At the RPBE//r2SCAN+rVV10 level, the reaction Mg* + 2 F* + Hhfac(g) → Mg vacancy + MgF(hfac)(g) + HF(g) at a top Mg atom (originally bonded to 5 F) on (110) MgF2 (1.58 nm² cell) (remark: r2SCAN+rVV10 missed its lab check on which materials etch) shows an overall reaction energy per atom removed of 3.64 eV.
At the r2SCAN+rVV10 level, the reaction Al* + 3 F* + Hdmae(g) → Al vacancy + AlF2(dmae)(g) + HF(g) (dmae = 2-dimethylaminoethoxide) at a top Al atom (originally bonded to 3 O and 3 F) on fluorinated α-Al2O3(0001), θ(F) = 15.3 nm⁻² (1.37 nm² cell) (remark: this method missed its lab check on which materials etch) shows an overall reaction energy per atom removed of 3.95 eV.
At the ωB97M-V//r2SCAN+rVV10 level, the etch reaction HfF4(s) + HNMe2(g) → HfF3(NMe2)(g) + HF(g) of HfF4 (bulk) [C2/c] (remark: only r2SCAN+rVV10 has a lab check's verdict) shows an overall reaction energy per atom removed of 3.87 eV.
At the r2SCAN+rVV10 level, the reaction La* + 3 F* + H2O(g) → La vacancy + LaF2(OH)(g) + HF(g) at a top La atom (originally bonded to 9 F) on (0001) LaF3 (1.33 nm² cell) (remark: this method missed its lab check on which materials etch) shows an overall reaction energy per atom removed of 7.02 eV.
At the rev-vdW-DF2//r2SCAN+rVV10 level, the reaction Hf* + 4 F* + 4 NH3(g) → Hf vacancy + Hf(NH2)4(g) + 4 HF(g) at a top Hf atom (originally bonded to already come out onto the surface, 6.3 Å from its site, and has 6 F) on fluorinated monoclinic HfO2(-111), with 18.3 F per nm² (in a rebuilt form of the surface, 1.31 nm² cell) (remark: r2SCAN+rVV10 missed its lab check on which materials etch; the surface has many rebuilt forms, and lower ones may exist; the surface is metastable, as it has a lower form) shows an overall reaction energy per atom removed of 7.11 eV.
According to RPBE//r2SCAN+rVV10, the reaction Zr* + 4 F* + 4 NH3(g) → Zr vacancy + Zr(NH2)4(g) + 4 HF(g) at a top Zr atom (originally bonded to 6 F) on β-ZrF4(100) (1.54 nm² cell) (remark: r2SCAN+rVV10 missed its lab check on which materials etch) has an overall reaction energy per atom removed of 5.93 eV.
At the HSE06-D3(BJ)//r2SCAN+rVV10 level, the reaction Zn* + 2 Cl* + en(g) → Zn vacancy + ZnCl2(en)(g) (en = ethylenediamine) at a top Zn atom (originally bonded to 4 Cl) on (100) facet of δ-ZnCl2 (1.82 nm² cell) (remark: not checked against measurements) shows an overall reaction energy per atom removed of 0.92 eV.
According to HSE06-D3(BJ)//r2SCAN+rVV10, the reaction Zr* + 4 F* + 2 CO(g) → Zr vacancy + ZrF4(CO)2(g) at a top Zr atom (originally bonded to 6 F) on ZrF4 (β polymorph), (100) surface (1.54 nm² cell) (remark: not checked against measurements) has an overall reaction energy per atom removed of 2.57 eV.